{"formula": "encounter complex in the gas-phase protolytic reaction of SiH2IOH with H2O yielding SiH2(OH)2 and HI", "case": "in the singlet electronic state", "xc": "PBE0-D3(BJ)//ωB97X-D3(BJ)", "remark": "not checked against measurements", "enthalpy minus the summed enthalpies of the isolated reactants, all at 298 K [kJ/mol]": -31.2}
{"formula": "dissociation of adsorbed SiH2Cl2 into adsorbed SiH2Cl and Cl on CO-precovered Ni/Si-terminated NiSi(111) (8.6 CO/nm²)", "case": "supercell area of 1.16 nm²", "xc": "harmonic transition-state theory on r2SCAN+rVV10//rev-vdW-DF2", "remark": "the same calculation in rev-vdW-DF2 missed its lab check on clean surfaces' barriers; the barrier may be too high, as the path starts above the reactants' lowest state; the layer rearranges into a higher form than its reference, and a lower one may exist", "log10 γ (reaction probability per gas-phase collision with the surface, no blocking by the layer, 300 °C)": -27.9}
{"formula": "zinc-blende ZnSe", "sg": "F-43m", "case": "Ga on Zn's site, charge +1, no free-carrier scattering, 1e20 defects/cm³", "xc": "HSE06 (partly with r2SCAN force constants) + T-matrix and Boltzmann transport", "remark": "the same calculation in r2SCAN missed its lab check on dopants that give free carriers", "LTC at 300 K with the defect modelled solely by its mass difference ΔM [W/(m K)]": 17.5}
{"formula": "amorphous mixed oxide of indium, gallium and zinc in the atomic proportions 2:1:3", "case": "O atom (bonded to 1 In and 3 Zn; 2.94 Å from the defect) at two interstitial H from a split H2 (charge 0; as one H on metal and a hydroxyl; the metals nearest to either H are Zn at 1.7 Å, Zn at 1.8 Å, Zn at 2.2 Å, In at 2.6 Å and In at 2.8 Å)", "xc": "LAK on r2SCAN geometries", "remark": "such values missed their lab check; a learned potential made the glass", "¹⁷O NMR quadrupolar coupling parameter C_Q [MHz]": -1.36}
{"formula": "a single Mn adatom at an A step (with a square microfacet) of Ru(0001)", "xc": "r2SCAN+rVV10", "remark": "this method missed its lab check on metal adatoms; the slab's magnetism may be an artefact", "step-foot adsorption energy, E_ads = E(slab+atom) − E(slab) − E(atom) [eV]": -4.442}
{"formula": "substitutional Ga on an Hf site near the amorphous HfO2/amorphous InGa3Zn2O8 interface", "case": "at a depth of 6.1 Å in amorphous HfO2 from interface 1, 7-fold coordinated by O", "xc": "TASK", "remark": "one site in one model; a metastable level in HSE06; includes a wider rearrangement of the stack; involves a charge at which the stack's own anions bond to each other; the same calculation in HSE06 missed its lab check", "thermodynamic transition level ε(+1/0) relative to the valence band maximum of amorphous InGa3Zn2O8 [eV]": 1.09}
{"formula": "Mn adatom on Al(100)", "xc": "transition-state theory on PBEsol with r2SCAN+rVV10's prefactor", "remark": "the same calculation in r2SCAN+rVV10 missed its lab check on barriers; the prefactor is assumed, and may be tenfold off", "exchange rate per path with a surface atom at 25 °C [s⁻¹]": 1.3e+11, "exchange rate per path with a surface atom at 100 °C [s⁻¹]": 2.8e+11}
{"formula": "amorphous Ga-Zn oxide (Ga:Zn = 1:2)", "case": "O atom (bonded to 4 Zn; 2.89 Å from the defect) at an O vacancy holding two H (charge +2; as one H on metal and a hydroxyl; the missing O was bonded to 1 Ga and 3 Zn; nearest metals Zn at 1.7 Å, Zn at 2.0 Å, Zn at 2.9 Å, Ga at 3.0 Å and Zn at 3.1 Å)", "xc": "HSE06 on r2SCAN geometries", "remark": "such values missed their lab check; a learned potential made the glass; includes a lasting rearrangement of the glass", "¹⁷O NMR quadrupolar coupling parameter C_Q [MHz]": 2.18}
{"formula": "exit-channel complex of the gas-phase TaH2F3 + AlH3 → TaH3F2 + AlH2F ligand exchange", "case": "in the singlet electronic state", "xc": "PW6B95-D3(BJ)//ωB97X-D3(BJ)", "remark": "not checked against measurements", "enthalpy minus the summed enthalpies of the isolated reactants, all at 298 K [kJ/mol]": -154.0}
{"formula": "anatase TiO2", "sg": "I41/amd, No. 141", "case": "Mn at the Ti position (MnTi), charge +1, spin 2, about Cs symmetry, nucleus: Ti with 6 O at 1.91 to 1.99 Å, 3.0 Å from the atom with the most spin", "xc": "HSE06", "remark": "hardly checked against measurements for such a metal; a lower, rearranged state exists; a state with opposed spins is lower; the ground state is unsure", "⁴⁷Ti principal hyperfine coupling constant (smallest in magnitude) [MHz]": -0.94, "intermediate-magnitude principal value of the ⁴⁷Ti hyperfine tensor [MHz]": -1.13, "⁴⁷Ti principal hyperfine coupling constant (largest in magnitude) [MHz]": -1.62, "core contribution to A_iso(⁴⁷Ti) [MHz]": 0.06}
{"formula": "one HF molecule on free-standing monolayer h-BN with a triangular 16-atom hole (ten B and six N) whose 12 rim atoms are replaced by O", "case": "the relaxed defect's two sides differ, and one is called the upper, at the transition state for passing through", "xc": "r2SCAN+rVV10", "pore expansion ⟨Δr_∥⟩ (mean in-plane displacement of the nearest atoms, positive away from the guest) [Å]": 0.00, "maximum displacement of the membrane atoms [Å]": 0.03, "energy cost of deforming the sheet [eV]": 0.02, "total magnetic moment μ_tot (spin contribution) [μ_B]": 0.00}
{"formula": "ZB GaAs", "case": "Sn–vacancy defect pair (SnGa–VAs), charge 0, atom: Ga with 3 As at 2.48 to 2.70 Å and 1 Ga at 2.78 Å, 2.0 Å from the defect", "xc": "HSE06 ΔSCF on r2SCAN geometries", "remark": "such values missed their lab check, which had only other elements; one k-point can split like atoms by about 0.3 eV", "ΔBE(Ga 2p) vs. defect-free bulk [eV]": -0.21}
{"formula": "β-ZrF4 (100) surface", "case": "ligand transfer F* + BCl3 → Cl* + BFCl2, which hands Cl to a top Zr atom (originally bonded to 6 F; already with 2 Cl in place of as many F), 1.54 nm² supercell", "xc": "RPBE//r2SCAN+rVV10", "remark": "r2SCAN+rVV10 missed its lab check on barriers", "reverse barrier height referenced to the adsorbed products [eV]": 0.05}
{"formula": "elementary reaction SiH3Cl* → SiH2Cl* + H* on Si-terminated WSi2(112) (tetragonal phase) at a preadsorbed Si coverage of 14.5 nm⁻²", "case": "supercell area of 1.24 nm²", "xc": "harmonic transition-state theory on optB88-vdW//rev-vdW-DF2", "remark": "the same calculation in rev-vdW-DF2 missed its lab check on clean surfaces' barriers; the surface itself rearranges; the layer rearranges into a lower form than its reference; the search may have missed a lower arrangement of the layer", "log₁₀ of the surface reaction probability per collision from the gas phase at 300 °C": -1.0}
{"formula": "gaseous PHF", "case": "name: fluorohydridophosphorus", "xc": "binary-encounter-Bethe (BEB) theory on G0W0 levels//ωB97X-D3(BJ)", "remark": "not checked against measurements", "electron kinetic energy at the ionisation cross-section peak (E_peak) [eV]": 79}
{"formula": "In-Zn-O in the amorphous phase (In:Zn at. ratio 5:1)", "case": "In atom (neighbours O at 2.02, 2.14, 2.21, 2.22, 2.37 and 2.51 Å; nearest metal In at 3.25 Å; 4.41 Å from the defect) at an O vacancy with one H 2.5 Å away (charge 0; as H on metal; the missing O was bonded to 3 In and 1 Zn; the metals nearest to the vacant site are In at 2.0 Å, In at 2.4 Å, In at 2.5 Å, In at 2.5 Å and Zn at 3.7 Å)", "xc": "r2SCAN", "remark": "a learned potential made the glass; it may ionize in a larger cell; this form is never the stable one in HSE06", "s-orbital spin population in the atom's PAW sphere [electrons]": 0.002, "on-site p spin magnetisation within the PAW radius [electrons]": 0.001, "on-site d spin population (PAW sphere) [electrons]": 0.001}